At the HSE06 on r2SCAN geometries level, an H atom (of a hydroxyl; nearest O at 0.978 and 2.08 Å; its O has Ga at 1.88 Å (which has 4 O), In at 2.22 Å (5 O)) at interstitial H (charge +1; as a hydroxyl; nearest metals Ga at 2.3 Å, Zn at 2.5 Å, In at 2.6 Å, Ga at 3.0 Å and In at 3.2 Å) in a-In–Ga–Zn–O with cation ratio In:Ga:Zn = 2:3:1 (remark: such values missed their lab check, which had only other elements; a learned potential made the glass) shows a ²H quadrupole coupling C_Q (eQV_zz/h) of 0.260 MHz and an EFG asymmetry parameter η of 0.10. According to r2SCAN, an H atom (of a hydroxyl; nearest O at 0.968 and 2.71 Å; its O has Zn at 2.06 Å (which has 4 O), Zn at 2.08 Å (4 O), Zn at 2.08 Å (4 O)) at interstitial H (charge -1; as a hydroxyl; nearest metals Zn at 2.4 Å, Zn at 2.6 Å, Zn at 2.6 Å, Zn at 2.6 Å and Zn at 2.7 Å) in amorphous oxide of Ga and Zn in the atomic ratio 1:2 (remark: such values missed their lab check, which had only other elements; a learned potential made the glass; metals trap two of the electrons, and in HSE06 such forms are almost never as stable as charge +1; includes a lasting rearrangement of the glass) has a ²H quadrupole coupling C_Q (eQV_zz/h) of 0.294 MHz and an EFG asymmetry parameter η of 0.04. At the HSE06 on r2SCAN geometries level, an H atom (of a hydroxyl; nearest O at 0.973 and 1.93 Å; its O has In at 2.26 Å (which has 6 O), In at 2.37 Å (6 O), In at 2.39 Å (5 O)) at interstitial H (charge -1; as a hydroxyl; nearest metals Zn at 2.6 Å, In at 2.7 Å, Ga at 2.8 Å, In at 2.9 Å and In at 2.9 Å) in a-In–Ga–Zn–O with cation ratio In:Ga:Zn = 5:1:6 (remark: such values missed their lab check, which had only other elements; a learned potential made the glass; it may ionize in a larger cell; metals trap two of the electrons, and in HSE06 such forms are almost never as stable as charge +1) shows a ²H quadrupole coupling C_Q (eQV_zz/h) of 0.274 MHz and an EFG asymmetry parameter η of 0.01. According to HSE06 on r2SCAN geometries, an H atom (neighbours Ga at 1.65 Å (which has 3 O), Zn at 1.78 Å (3 O); nearest O at 2.78 and 2.88 Å) at an O vacancy holding one H (charge +1; as H on metal; the missing O was bonded to 2 Ga and 1 Zn; nearest metals Zn at 1.9 Å, Ga at 2.0 Å, Ga at 3.1 Å, Zn at 3.3 Å and Zn at 3.5 Å) in amorphous oxide of Ga and Zn in the atomic ratio 1:1 (remark: such values missed their lab check, which had only other elements; a learned potential made the glass) has a ²H quadrupole coupling C_Q (eQV_zz/h) of 0.074 MHz and an EFG asymmetry parameter η of 0.24. At the LAK on r2SCAN geometries level, an H atom (neighbours Ga at 1.55 Å (which has 3 O); nearest O at 2.62 and 2.77 Å) at interstitial H (charge -1; as H on metal; nearest metals Ga at 1.6 Å, Ga at 2.9 Å, In at 3.4 Å, In at 3.4 Å and Ga at 3.5 Å) in amorphous oxide of In and Ga in the atomic ratio 1:5 (remark: such values missed their lab check, which had only other elements; a learned potential made the glass; usually not the lowest form at this charge) shows a ²H quadrupole coupling C_Q (eQV_zz/h) of 0.082 MHz and an EFG asymmetry parameter η of 0.01. At the LAK on r2SCAN geometries level, an H atom (of a hydroxyl; nearest O at 0.970 and 2.44 Å; its O has Ga at 1.89 Å (which has 4 O), In at 2.22 Å (6 O); H at 1.60 Å) at an O vacancy holding two H (charge +2; as one H on metal and a hydroxyl; the missing O was bonded to 1 In, 1 Ga and 1 Zn; nearest metals Zn at 1.9 Å, Ga at 1.9 Å, In at 2.3 Å, Ga at 3.3 Å and In at 3.7 Å) in a-In–Ga–Zn–O with cation ratio In:Ga:Zn = 3:2:1 (remark: such values missed their lab check, which had only other elements; a learned potential made the glass) shows a ²H quadrupole coupling C_Q (eQV_zz/h) of 0.277 MHz and an EFG asymmetry parameter η of 0.08. At the LAK on r2SCAN geometries level, an H atom (of a hydroxyl; nearest O at 1.003 and 1.61 Å; its O has Ga at 1.85 Å (which has 5 O), Ga at 2.01 Å (6 O)) at interstitial H (charge -1; as a hydroxyl; nearest metals Ga at 2.4 Å, Ga at 2.5 Å, Ga at 2.7 Å, Ga at 3.3 Å and Ga at 3.3 Å) in amorphous Ga2O3 (remark: such values missed their lab check, which had only other elements; a learned potential made the glass; metals trap two of the electrons; includes a lasting rearrangement of the glass) shows a ²H quadrupole coupling C_Q (eQV_zz/h) of 0.178 MHz and an EFG asymmetry parameter η of 0.14. At the HSE06 on r2SCAN geometries level, an H atom (of a hydroxyl; nearest O at 1.000 and 2.70 Å; its O has Zn at 2.03 Å (which has 4 O), In at 2.17 Å (6 O), In at 2.40 Å (6 O); H at 1.49 Å) at two interstitial H from a split H2 (charge 0; as one H on metal and a hydroxyl; the metals nearest to either H are Zn at 1.6 Å, Zn at 2.4 Å, In at 2.5 Å, Zn at 2.6 Å and In at 2.7 Å) in amorphous oxide of In and Zn in the atomic ratio 2:1 (remark: such values missed their lab check, which had only other elements; a learned potential made the glass) shows a ²H quadrupole coupling C_Q (eQV_zz/h) of 0.204 MHz and an EFG asymmetry parameter η of 0.04. At the LAK on r2SCAN geometries level, an H atom (neighbours Zn at 1.65 Å (which has 3 O), Zn at 1.66 Å (3 O); nearest O at 2.94 and 2.99 Å) at an O vacancy holding one H (charge +1; as H on metal; the missing O was bonded to 1 In and 2 Zn; nearest metals Zn at 1.7 Å, Zn at 1.7 Å, Zn at 2.8 Å, In at 3.0 Å and In at 3.3 Å) in a-In–Ga–Zn–O with cation ratio In:Ga:Zn = 1:1:4 (remark: such values missed their lab check, which had only other elements; a learned potential made the glass; includes a lasting rearrangement of the glass) shows a ²H quadrupole coupling C_Q (eQV_zz/h) of -0.048 MHz and an EFG asymmetry parameter η of 0.89. At the HSE06 on r2SCAN geometries level, an H atom (neighbours Ga at 1.70 Å (which has 4 O), In at 1.99 Å (5 O); nearest O at 2.50 and 2.50 Å) at an O vacancy holding one H (charge -1; as H on metal; the missing O was bonded to 3 In and 1 Ga; nearest metals Ga at 1.8 Å, In at 2.2 Å, In at 2.4 Å, In at 2.7 Å and Ga at 2.8 Å) in amorphous oxide of In and Ga in the atomic ratio 1:2 (remark: such values missed their lab check, which had only other elements; a learned potential made the glass; metals trap two of the electrons, and in HSE06 such forms are almost never as stable as charge +1; includes a lasting rearrangement of the glass) shows a ²H quadrupole coupling C_Q (eQV_zz/h) of 0.071 MHz and an EFG asymmetry parameter η of 0.08. At the HSE06 on r2SCAN geometries level, an H atom (neighbours Ga at 1.55 Å (which has 3 O); nearest O at 2.56 and 2.57 Å) at interstitial H (charge -1; as H on metal; nearest metals Ga at 1.5 Å, Ga at 2.5 Å, Ga at 2.8 Å, Ga at 2.9 Å and Ga at 2.9 Å) in amorphous oxide of Ga and Zn in the atomic ratio 5:1 (remark: such values missed their lab check, which had only other elements; a learned potential made the glass; usually not the lowest form at this charge; includes a lasting rearrangement of the glass) shows a ²H quadrupole coupling C_Q (eQV_zz/h) of 0.084 MHz and an EFG asymmetry parameter η of 0.05. According to HSE06 on r2SCAN geometries, an H atom (of a hydroxyl; nearest O at 0.982 and 1.95 Å; its O has Zn at 2.03 Å (which has 5 O), Zn at 2.19 Å (4 O), In at 2.28 Å (6 O)) at an O vacancy holding two H (charge +2; as one H on metal and a hydroxyl; the missing O was bonded to 2 Ga and 1 Zn; nearest metals Ga at 1.8 Å, Ga at 1.9 Å, Zn at 2.6 Å, Zn at 3.2 Å and Ga at 3.4 Å) in a-In–Ga–Zn–O with cation ratio In:Ga:Zn = 1:3:6 (remark: such values missed their lab check, which had only other elements; a learned potential made the glass) has a ²H quadrupole coupling C_Q (eQV_zz/h) of 0.246 MHz and an EFG asymmetry parameter η of 0.03. At the LAK on r2SCAN geometries level, an H atom (of a hydroxyl; nearest O at 0.988 and 1.88 Å; its O has In at 2.23 Å (which has 5 O), In at 2.23 Å (5 O), In at 2.27 Å (6 O)) at interstitial H (charge +1; as a hydroxyl; nearest metals In at 2.6 Å, In at 2.8 Å, In at 2.9 Å, In at 2.9 Å and In at 3.1 Å) in amorphous oxide of In and Zn in the atomic ratio 5:1 (remark: such values missed their lab check, which had only other elements; a learned potential made the glass) shows a ²H quadrupole coupling C_Q (eQV_zz/h) of 0.226 MHz and an EFG asymmetry parameter η of 0.02. At the r2SCAN level, an H atom (neighbours In at 1.99 Å (which has 4 O), In at 2.11 Å (5 O), In at 2.31 Å (5 O); nearest O at 2.57 and 2.57 Å) at an O vacancy holding one H (charge +1; as H on metal; the missing O was bonded to 4 In; nearest metals In at 2.1 Å, In at 2.1 Å, In at 2.4 Å, In at 2.5 Å and Ga at 3.4 Å) in amorphous oxide of In and Ga in the atomic ratio 2:1 (remark: such values missed their lab check, which had only other elements; a learned potential made the glass) shows a ²H quadrupole coupling C_Q (eQV_zz/h) of 0.039 MHz and an EFG asymmetry parameter η of 0.37. According to HSE06 on r2SCAN geometries, an H atom (neighbours Ga at 1.64 Å (which has 4 O), In at 2.14 Å (5 O); nearest O at 2.64 and 2.72 Å) at an O vacancy holding one H (charge +1; as H on metal; the missing O was bonded to 3 In and 1 Ga; nearest metals Ga at 1.8 Å, In at 2.2 Å, In at 2.5 Å, In at 2.8 Å and In at 3.6 Å) in amorphous In-Ga-Zn oxide (In:Ga:Zn = 10:1:1) (remark: such values missed their lab check, which had only other elements; a learned potential made the glass; the structure isn't a minimum in HSE06) has a ²H quadrupole coupling C_Q (eQV_zz/h) of 0.067 MHz and an EFG asymmetry parameter η of 0.12. According to HSE06 on r2SCAN geometries, an H atom (neighbours Zn at 1.67 Å (which has 3 O), Zn at 1.70 Å (4 O); nearest O at 2.59 and 2.60 Å) at an O vacancy holding one H (charge -1; as H on metal; the missing O was bonded to 4 Zn; nearest metals Zn at 1.7 Å, Zn at 1.8 Å, Zn at 1.9 Å, Zn at 2.1 Å and Zn at 3.2 Å) in amorphous In-Zn oxide (In:Zn = 1:5) (remark: such values missed their lab check, which had only other elements; a learned potential made the glass; it may ionize in a larger cell; metals trap two of the electrons, and in HSE06 such forms are almost never as stable as charge +1) has a ²H quadrupole coupling C_Q (eQV_zz/h) of 0.085 MHz and an EFG asymmetry parameter η of 0.05. According to LAK on r2SCAN geometries, an H atom (neighbours Zn at 1.60 Å (which has 3 O), In at 2.19 Å (6 O); nearest O at 2.52 and 2.61 Å) at interstitial H (charge -1; as H on metal; nearest metals Zn at 1.6 Å, In at 2.2 Å, Zn at 2.4 Å, In at 3.1 Å and Zn at 3.1 Å) in amorphous oxide of In and Zn in the atomic ratio 1:2 (remark: such values missed their lab check, which had only other elements; a learned potential made the glass; usually not the lowest form at this charge) has a ²H quadrupole coupling C_Q (eQV_zz/h) of 0.071 MHz and an EFG asymmetry parameter η of 0.03. According to r2SCAN, an H atom (of a hydroxyl; nearest O at 0.972 and 2.04 Å; its O has In at 2.09 Å (which has 5 O), In at 2.28 Å (6 O), In at 2.41 Å (6 O)) at interstitial H (charge +1; as a hydroxyl; nearest metals In at 2.5 Å, In at 2.5 Å, In at 2.8 Å, In at 3.0 Å and In at 3.3 Å) in a-In–Ga–Zn–O with cation ratio In:Ga:Zn = 4:1:1 (remark: such values missed their lab check, which had only other elements; a learned potential made the glass) has a ²H quadrupole coupling C_Q (eQV_zz/h) of 0.281 MHz and an EFG asymmetry parameter η of 0.04. According to HSE06 on r2SCAN geometries, an H atom (of a hydroxyl; nearest O at 1.007 and 1.60 Å; its O has Ga at 1.92 Å (which has 4 O), In at 2.14 Å (5 O)) at interstitial H (charge -1; as a hydroxyl; nearest metals Ga at 2.3 Å, Ga at 2.5 Å, In at 2.5 Å, In at 3.2 Å and In at 3.2 Å) in amorphous oxide of In and Ga in the atomic ratio 1:1 (remark: such values missed their lab check, which had only other elements; a learned potential made the glass; metals trap two of the electrons, and in HSE06 such forms are almost never as stable as charge +1; includes a lasting rearrangement of the glass) has a ²H quadrupole coupling C_Q (eQV_zz/h) of 0.171 MHz and an EFG asymmetry parameter η of 0.18. According to LAK on r2SCAN geometries, an H atom (neighbours Ga at 1.72 Å (which has 5 O), Zn at 2.18 Å (4 O), In at 2.18 Å (5 O); nearest O at 2.41 and 2.42 Å) at interstitial H (charge -1; as H on metal; nearest metals Ga at 1.7 Å, Zn at 2.2 Å, In at 2.2 Å, Zn at 2.8 Å and In at 3.1 Å) in amorphous In-Ga-Zn oxide (In:Ga:Zn = 1:1:2) (remark: such values missed their lab check, which had only other elements; a learned potential made the glass; usually not the lowest form at this charge) has a ²H quadrupole coupling C_Q (eQV_zz/h) of 0.033 MHz and an EFG asymmetry parameter η of 0.76. According to LAK on r2SCAN geometries, an H atom (of a hydroxyl; nearest O at 0.969 and 2.70 Å; its O has Zn at 1.97 Å (which has 4 O), Zn at 2.07 Å (4 O), In at 2.27 Å (5 O)) at interstitial H (charge +1; as a hydroxyl; nearest metals Zn at 2.4 Å, Zn at 2.5 Å, Zn at 2.7 Å, In at 2.8 Å and Zn at 3.0 Å) in amorphous oxide of In and Zn in the atomic ratio 1:3 (remark: such values missed their lab check, which had only other elements; a learned potential made the glass) has a ²H quadrupole coupling C_Q (eQV_zz/h) of 0.297 MHz and an EFG asymmetry parameter η of 0.03. At the HSE06 on r2SCAN geometries level, an H atom (neighbours In at 1.74 Å (which has 4 O); nearest O at 2.46 and 2.78 Å; H at 2.26 Å) at an O vacancy holding two H (charge 0; as two H on metals; the missing O was bonded to 1 In and 2 Ga; nearest metals Ga at 2.0 Å, Ga at 2.2 Å, In at 2.7 Å, In at 3.4 Å and In at 3.6 Å) in a-In–Ga–Zn–O with cation ratio In:Ga:Zn = 3:1:1 (remark: such values missed their lab check, which had only other elements; a learned potential made the glass) shows a ²H quadrupole coupling C_Q (eQV_zz/h) of 0.057 MHz and an EFG asymmetry parameter η of 0.13. At the HSE06 on r2SCAN geometries level, an H atom (neighbours In at 1.78 Å (which has 4 O), Zn at 1.80 Å (3 O); nearest O at 2.48 and 2.57 Å) at an O vacancy holding one H (charge -1; as H on metal; the missing O was bonded to 2 In and 1 Ga; nearest metals In at 1.9 Å, Ga at 1.9 Å, In at 2.4 Å, Zn at 2.6 Å and Zn at 3.3 Å) in a-In–Ga–Zn–O with cation ratio In:Ga:Zn = 2:1:3 (remark: such values missed their lab check, which had only other elements; a learned potential made the glass; it may ionize in a larger cell; metals trap two of the electrons, and in HSE06 such forms are almost never as stable as charge +1) shows a ²H quadrupole coupling C_Q (eQV_zz/h) of 0.070 MHz and an EFG asymmetry parameter η of 0.21. According to LAK on r2SCAN geometries, an H atom (neighbours In at 1.90 Å (which has 5 O), In at 1.92 Å (5 O), In at 2.37 Å (5 O); nearest O at 2.60 and 2.72 Å) at an O vacancy holding one H (charge +1; as H on metal; the missing O was bonded to 4 In; nearest metals In at 2.0 Å, In at 2.1 Å, In at 2.2 Å, In at 2.9 Å and In at 3.5 Å) in amorphous In2O3 (remark: such values missed their lab check, which had only other elements; a learned potential made the glass) has a ²H quadrupole coupling C_Q (eQV_zz/h) of 0.061 MHz and an EFG asymmetry parameter η of 0.37. At the LAK on r2SCAN geometries level, an H atom (of a hydroxyl; nearest O at 0.995 and 1.71 Å; its O has Ga at 1.89 Å (which has 4 O), Zn at 2.10 Å (3 O), Zn at 2.44 Å (5 O)) at an O vacancy holding two H (charge +2; as one H on metal and a hydroxyl; the missing O was bonded to 4 Zn; nearest metals Zn at 1.9 Å, Zn at 2.0 Å, Zn at 2.4 Å, Zn at 2.7 Å and Zn at 3.5 Å) in amorphous Ga-Zn oxide (Ga:Zn = 1:5) (remark: such values missed their lab check, which had only other elements; a learned potential made the glass) shows a ²H quadrupole coupling C_Q (eQV_zz/h) of 0.199 MHz and an EFG asymmetry parameter η of 0.04. According to HSE06 on r2SCAN geometries, an H atom (of a hydroxyl; nearest O at 0.981 and 2.00 Å; its O has Ga at 1.88 Å (which has 4 O), Ga at 1.92 Å (5 O)) at interstitial H (charge +1; as a hydroxyl; nearest metals Ga at 2.4 Å, Ga at 2.6 Å, Ga at 2.8 Å, In at 3.1 Å and Zn at 3.1 Å) in a-In–Ga–Zn–O with cation ratio In:Ga:Zn = 2:1:1 (remark: such values missed their lab check, which had only other elements; a learned potential made the glass) has a ²H quadrupole coupling C_Q (eQV_zz/h) of 0.247 MHz and an EFG asymmetry parameter η of 0.09. According to r2SCAN, an H atom (of a hydroxyl; nearest O at 0.973 and 2.12 Å; its O has Zn at 2.03 Å (which has 4 O), In at 2.08 Å (5 O)) at an O vacancy holding two H (charge +2; as one H on metal and a hydroxyl; the missing O was bonded to 2 In and 1 Zn; nearest metals In at 1.8 Å, Zn at 2.5 Å, Zn at 2.7 Å, In at 2.8 Å and Zn at 3.2 Å) in a-In–Ga–Zn–O with cation ratio In:Ga:Zn = 2:1:2 (remark: such values missed their lab check, which had only other elements; a learned potential made the glass; the structure isn't a minimum in HSE06; includes a lasting rearrangement of the glass) has a ²H quadrupole coupling C_Q (eQV_zz/h) of 0.270 MHz and an EFG asymmetry parameter η of 0.08. At the HSE06 on r2SCAN geometries level, an H atom (of a hydroxyl; nearest O at 0.966 and 3.04 Å; its O has Zn at 1.98 Å (which has 4 O), Zn at 2.10 Å (3 O), In at 2.54 Å (6 O)) at interstitial H (charge -1; as a hydroxyl; nearest metals Zn at 2.6 Å, Zn at 2.7 Å, In at 3.0 Å, Ga at 3.5 Å and In at 3.8 Å) in InGaZnO4 (amorphous, low density, 4.75 g/cm³) (remark: such values missed their lab check, which had only other elements; a learned potential made the glass; the structure isn't a minimum in HSE06; metals trap two of the electrons, and in HSE06 such forms are almost never as stable as charge +1; includes a lasting rearrangement of the glass) shows a ²H quadrupole coupling C_Q (eQV_zz/h) of 0.306 MHz and an EFG asymmetry parameter η of 0.02. According to LAK on r2SCAN geometries, an H atom (neighbours Ga at 1.70 Å (which has 4 O), Zn at 1.84 Å (3 O); nearest O at 2.56 and 2.72 Å) at an O vacancy holding one H (charge +1; as H on metal; the missing O was bonded to 1 In, 1 Ga and 1 Zn; nearest metals Ga at 2.1 Å, Zn at 2.1 Å, In at 2.7 Å, Ga at 2.7 Å and Zn at 3.1 Å) in a-In–Ga–Zn–O with cation ratio In:Ga:Zn = 1:4:1 (remark: such values missed their lab check, which had only other elements; a learned potential made the glass) has a ²H quadrupole coupling C_Q (eQV_zz/h) of 0.069 MHz and an EFG asymmetry parameter η of 0.08. At the LAK on r2SCAN geometries level, an H atom (neighbours In at 1.78 Å (which has 5 O), In at 2.36 Å (5 O); nearest O at 2.54 and 2.67 Å) at an O vacancy with one H 3.6 Å away (charge -1; as H on metal; the missing O was bonded to 3 In and 1 Ga; the metals nearest to the vacant site are Ga at 1.3 Å, In at 1.7 Å, In at 2.6 Å, In at 2.6 Å and In at 3.7 Å) in amorphous oxide of In and Ga in the atomic ratio 3:1 (remark: such values missed their lab check, which had only other elements; a learned potential made the glass; metals trap two of the electrons, and in HSE06 such forms are almost never as stable as charge +1) shows a ²H quadrupole coupling C_Q (eQV_zz/h) of 0.058 MHz and an EFG asymmetry parameter η of 0.09.